Simulation summary

| Formula | Symmetry | System | Theory | Remark | Result |
|---|---|---|---|---|---|
| CsTlF2 (010) surface | C2/m | 8.3 Å film | r²SCAN+D4 | - | electron affinity 1.08 eV |
| ordered Hf0.5Zr0.25Ti0.25N | R-3m | - | r2SCAN | - | unit-cell parameter a 3.169 Å; unit cell dimension c 30.99 Å; volumetric mass density 10.20 g/cm3; average nearest-neighbor distance 2.226 Å; smallest interatomic separation 2.195 Å |
| PtNi6Zn2 (100) surface | C2/m | 11.3 Å film | HSE06 | - | calculated band gap Eg 0.00 eV |
| RbMnO4 (rubidium permanganate) | Pnma | (001) facet, 3.8 Å film | HSE06 | - | calculated minimum direct band gap 3.783 eV |
| Y3SnTe2 | C2/c | - | LDA | - | density of states N(E) averaged over approximately EF ± 0.4 eV 0.347 states/eV per atom |
| Mg2GeO4 (magnesium orthogermanate) | Fd-3m | Cd_{Ge} center, 1 in 8 | LDA | - | net spin magnetic moment per cell 1.996 μB; maximum atom-resolved spin moment 0.244 μB |
| Ta8Pt | Fmmm | - | r2SCAN | - | atomic volume 17.6 Å3/atom |
| ordered Cd0.25Hg0.25Zn0.5Te | P-4m2 | - | PBEsol | - | heat of formation -0.32 eV/atom |
| Sn4GeC3 | Cm | - | PBEsol | - | density of states N(E) averaged over approximately EF ± 0.4 eV 0.219 states/eV per atom |
| RhPt2Zn4 | I4/mmm | neutral N_{i} center, 28-atom cell | r²SCAN+D3(BJ) | - | density of states N(E) averaged over approximately EF ± 0.4 eV 0.283 states/eV per atom |
| CoPdNi10 | Imm2 | - | r2SCAN | - | density of states N(E) averaged over approximately EF ± 0.4 eV 1.310 states/eV per atom; spin polarization around the Fermi energy -77.15 %; maximum atom-resolved spin moment 2.060 μB |
| HfAsP | P4/nmm | V substituting for Hf, 1 in 8 | SevenNet-l3i5 (machine-learned potential) | - | substitution energy 1.42 eV |
| LaBi3Fe4O12 | Pm | - | r²SCAN+rVV10 | - | maximum atom-resolved spin moment 4.071 μB |
| BiRhF6 | R-3 | Sb_{Bi} center, 1 in 4 | HISS | - | calculated maximum gap around the Fermi energy 4.356 eV; calculated E_gap (HOMO-LUMO) 4.356 eV |
| BiInTeS2 | Pm | - | LDA | doubtful | hole conductivity effective mass (directional harmonic mean) 0.342 m₀ |
| CaCo5Zn7 | C2 | neutral Zn_{Co} center (next to 4 Co and 6 Zn), 26-atom cell, from the pure elements | HSE06 | doubtful: it includes the strain energy of another functional's geometry | defect formation enthalpy ΔHf 0.15 eV |
| MgAgZn2 | I-4m2 | (100) surface, 6.1 Å film | r²SCAN+D3(BJ) | - | density of states N(E) averaged over approximately EF ± 0.2 eV 0.353 states/eV per atom |
| Rb2PdF3Br | Amm2 | (110) surface, 3.6 Å film | PBEsol | doubtful: the cells may differ in a second way, such as a distortion that only some of them made, so their differences needn't come from the stated change | calculated band gap Eg 2.04 eV |
| Cs2ZrI3Cl3 | Fmm2 | Te substituting for Cl (site 2 of 2), 16.7% Te | r2SCAN | doubtful | calculated maximum gap around the Fermi energy 0.736 eV |
| Ca7ZnRu2O12 | R32 | - | r2SCAN | - | heat of formation -2.55 eV/atom |
| Sb3AsTe3 | C2/m | neutral Sb_{As} center, 42-atom cell, from the pure elements | r²SCAN+D3(BJ) | - | defect formation enthalpy ΔHf -0.15 eV |
| La5YSb6 (010) surface | C2/m | 20.4 Å film | HISS | - | calculated band gap Eg 0.00 eV |
| Co2Ni3Cu2Al7 | Amm2 | - | PET-OMat-S (machine-learned potential) | - | atomic volume 12.2 Å3/atom |
| HgZn2S2Te | P3m1 | - | mBEEF | - | calculated E_gap (HOMO-LUMO) 0.000 eV |